DFT results

2H-WS2 (P63/mmc) with Ti on 4.17% of the W sites (7.7×10²⁰ cm⁻³), bulk layered crystal, periodic array of neutral dopants, at the undoped r2SCAN+rVV10 lattice, no spin-orbit coupling
functional: HSE06 on r2SCAN+rVV10 geometries
remark: not checked against measurements; the valence band edge is ill-defined
dopant-induced energy shift of the lowest-lying state split from the valence-band edge: -0.685 eV
spectral weight in the lowest-energy level arising from valence band edge splitting: 16 %
change in energy with doping of the next-to-lowest level arising from valence band edge splitting: 0.303 eV
spectral weight carried by the second-lowest component of the split valence band maximum: 83 %

amorphous InGaZnO4 with 6.9 OH/nm², band of the umbrella of CH3 bonded to C (mixed with the wag of CH2 bonded to C and N; 2 modes per cell) at the reacting site before the step O-H* + O-SiH2(NEt2)* → (O)2SiH2* + HNEt2 (earlier: SiH2(NEt2)2 binds at O-H and loses NEt2 as HNEt2), 1.2 nm² cell
functional: rev-vdW-DF2
remark: not checked against measurements; one small patch, and a learned potential made the glass
out-of-plane IR intensity per cell: 1.9 km/mol

a-MgAl2O4, reaction Al-O + HF → Al-F + H-O of one molecule with one Al-O bond, at one 1.75 Å bond picked for a low product, with the attacked Al bonded to 4 O, and the leaving O to 2 Al and 1 Mg at angles of 96° and 132° to the bond
functional: r2SCAN on r2SCAN+rVV10 geometries
remark: the same calculation in r2SCAN+rVV10 missed its lab check on reaction energies; a learned potential made the glass; other bonds change too; the search is unsure in glasses with a metal; the molecule falls apart with no barrier; the attacked bond doesn't fully break; includes a lasting rearrangement of the glass
ΔE_rxn (vs. free molecule + empty glass, negative = favourable): -2.01 eV

amorphous In-Zn mixed oxide with a molar In-to-Zn ratio of 1:5, O atom (bonded to 1 In and 3 Zn; 3.42 Å from the defect) at interstitial H (charge -1; as a hydroxyl; nearest metals Zn at 2.4 Å, Zn at 2.4 Å, In at 2.6 Å, Zn at 2.7 Å and In at 2.9 Å)
functional: LAK on r2SCAN geometries
remark: such values missed their lab check; a learned potential made the glass; it may ionize in a larger cell; metals trap two of the electrons, and in HSE06 such forms are almost never as stable as charge +1
¹⁷O NMR quadrupolar coupling parameter C_Q: -2.59 MHz

a-In–Ga–Zn–O with cation ratio In:Ga:Zn = 2:1:3, O atom (bonded to 4 Zn; 2.43 Å from the defect) at an O vacancy holding two H (charge 0; as two H on metals; the missing O was bonded to 2 In and 2 Zn; nearest metals In at 2.2 Å, In at 2.2 Å, Zn at 2.4 Å, Zn at 3.1 Å and Zn at 3.1 Å)
functional: LAK on r2SCAN geometries
remark: such values missed their lab check; a learned potential made the glass
¹⁷O NMR quadrupolar coupling parameter C_Q: 2.71 MHz

shorted parallel-plate capacitor made of (0001)-oriented WZ Al0.67Sc0.33N and (111)-oriented, titanium-terminated TiN electrodes, 8 cation planes thick, ordered alloy with zigzag chains of the rarer cation, rock-salt TiN strained to fit the film, single domain, with Y in place of all the outermost cations at its top interface, polarized toward the top interface
functional: TASK on r2SCAN+rVV10 geometries
remark: the same calculation in HSE06 missed its lab check; the electrode is strained by up to 5.6%; an interface reacted
n-type Schottky barrier with polarisation pointing away from the interface: 0.99 eV
conduction-band offset from the electrode Fermi level (P toward the interface): 1.31 eV
depth of the valence-band maximum below the electrode Fermi level (P away from the interface): 3.02 eV
Schottky barrier for holes ΦBp (P toward the contact): 2.70 eV

amorphous SiO2 with one OH group to six Si (modelled as Si36O75H6), one Cl2 molecule, at one cell's lowest site, centred 3.11 Å from the nearest atom of the undisturbed glass, closest contact Cl to O 2.66 Å
functional: PBE0-D3(BJ) on r2SCAN+rVV10 geometries
remark: not checked against measurements; the glass is a bond-switching model
ΔE_sol (free gas → dissolved state, negative if exothermic): -0.49 eV

transition state for the gas-phase protolysis reaction Al(C2H5)2(CH3O) + CH3OH → Al(C2H5)(CH3O)2 + C2H6, singlet path
functional: ωB97X-D3(BJ)
interatomic distance R(Al-C) of the cleaving bond: 2.12 Å
Al-C Mayer bond order (breaking bond): 0.68
interatomic distance R(H-O) of the cleaving bond: 1.18 Å
H-O Mayer bond order (breaking bond): 0.49
interatomic distance R(Al-O) of the incipient bond: 1.87 Å
MBO of the forming Al–O bond: 0.62

RhSi (space group Pnma), Nb migration by the vacancy mechanism, on Rh's site, paired with a vacancy of Rh, axes b < a < c
functional: RPBE on r2SCAN geometries
remark: the same calculation in r2SCAN missed its lab check; may not be converged with the cell's size; an upper bound
activation energy for diffusion with a frozen-in vacancy concentration: 2.23 eV

amorphous Ga-Zn oxide (Ga:Zn = 2:1), Ga atom (bonded to 4 O; to 5 O without the defect; 2.18 Å from the defect) at an O vacancy (charge +2; the missing O was bonded to 2 Ga and 1 Zn; nearest metals Zn at 1.7 Å, Ga at 2.2 Å, Ga at 2.6 Å, Ga at 3.1 Å and Zn at 3.1 Å)
functional: LAK on r2SCAN geometries
remark: such values missed their lab check; a learned potential made the glass; includes a lasting rearrangement of the glass
quadrupole interaction constant C_Q of the ⁷¹Ga nucleus: 14.1 MHz

germanium, Sr on a lattice site (Sr_Ge), charge -2, Sr relaxed off the site, like an interstitial beside a vacancy, no free-carrier scattering, 1e20 defects/cm³
functional: HSE06 (partly with r2SCAN force constants) + T-matrix and Boltzmann transport
remark: the same calculation in r2SCAN missed its lab check on dopants that give free carriers; from a small supercell, whose images affect the defect strongly; rough, as an atom is too loosely held to be harmonic
LTC at 300 K with the defect modelled solely by its mass difference ΔM: 65.4 W/(m K)
LTC at 300 K with the defect modelled solely by changes in interatomic force constants: 20.6 W/(m K)

surface reaction SiH2Cl2_ad → SiH2Cl_ad + Cl_ad on Si-terminated WSi2(112) (tetragonal phase) in the presence of 18.5 coadsorbed W per nm², 1.24 nm² cell
functional: harmonic transition-state theory on rev-vdW-DF2
remark: this method missed its lab check on clean surfaces' barriers; the surface itself rearranges; an adsorbed state may be short-lived; it may split as it lands; the layer is metastable; only an estimate, as no saddle converged; further bonds break past the saddle
log10(k1/s⁻¹), forward step, T = 200 °C: 12.5
log10(k1/s⁻¹), forward step, T = 300 °C: 12.5
log10(k1/s⁻¹), forward step, T = 400 °C: 12.6